DFT results

r2SCAN+rVV10 predicts that the (100) surface of SrZn3 (C2/m) (film 10.6 angstroms in thickness) has a mean density of states in a window of roughly ±0.4 eV centred on EF of 0.475 states/eV per atom.

HSE12s predicts that a Pt(Ir) center in MgYIr4 (F-43m) (with 25% platinum) has a mean density of states in a window of roughly ±0.4 eV centred on EF of 0.590 states/eV per atom.

rMS-RPBEl predicts that full-Heusler MnCo2Sn has a mean density of states in a window of roughly ±0.4 eV centred on EF of 0.435 states/eV per atom, a degree of spin polarisation around EF of 47.23 % and a largest local magnetic moment (spin contribution) of 3.290 Bohr magnetons. In the lab, MnCo2Sn (Fm-3m) shows an ordered moment of 3.6 μB (L2_1, for Mn).

HSE06 predicts that a Hg(In) center (site 1 of 2) in Pd3InAs (P1) (1 out of 6) has a mean density of states in a window of roughly ±0.4 eV centred on EF of 0.298 states/eV per atom.

PBEsol gives a Mg(Zn) center in Ca3Zn2As4 (C2/m) (1 out of 8) a mean density of states in a window of roughly ±0.4 eV centred on EF of 0.161 states/eV per atom.

HSE06 predicts that a neutral V(Cu) center (site 2 of 7) in AuCu14Al (Amm2) (periodic cell with 48 atoms) has a mean density of states in a window of roughly ±0.4 eV centred on EF of 0.233 states/eV per atom.

LDA predicts that AgCu2Zn3 (P4/mmm) has a mean density of states in a window of roughly ±0.4 eV centred on EF of 0.230 states/eV per atom.

PBEsol gives a Co(Ni) center (6-fold site) in La3Ni7Cu2 (C2/m) (1 out of 21) a mean density of states in a window of roughly ±0.4 eV centred on EF of 0.687 states/eV per atom.

PBEsol predicts that TaCo6Si6 (P6/mmm) has a mean density of states in a window of roughly ±0.4 eV centred on EF of 0.623 states/eV per atom, a Voigt–Reuss–Hill shear modulus of 151.7 GPa, a Young's modulus (Voigt–Reuss–Hill average) of 374.7 GPa, a single-crystal elastic constant C11 of 423.3 GPa, a single-crystal elastic constant C12 of 117.2 GPa and a single-crystal elastic constant C13 of 126.8 GPa.

HSE12s predicts that Ga substituting for Au in HfAuAg (P4/nmm) (1 in 8) has a mean density of states in a window of roughly ±0.4 eV centred on EF of 0.359 states/eV per atom.

vdW-DF-cx gives La2RuPt3As4 (P-4m2) a mean density of states in a window of roughly ±0.4 eV centred on EF of 0.533 states/eV per atom.

r²SCAN gives AuCu2In (I-4m2) a mean density of states in a window of roughly ±0.4 eV centred on EF of 0.279 states/eV per atom.